{"formula": "monoclinic HfO2", "sg": "P21/c", "case": "interstitial Rh, net spin 0 μB at charge +3 and 1 μB at charge +2", "xc": "r²SCAN", "remark": "a lower electronic state was found; such values missed their lab check", "PL FWHM (0 K, electron capture, initial charge +3) [eV]": 0.63}
{"formula": "4H-SiC", "sg": "P63mc", "case": "interstitial B, net spin 0 μB at charge +3 and 1 μB at charge +2, in a metastable form at charge +3", "xc": "DD-r²SCAN", "remark": "such values missed their lab check", "PL FWHM (0 K, electron capture, initial charge +3) [eV]": 0.45}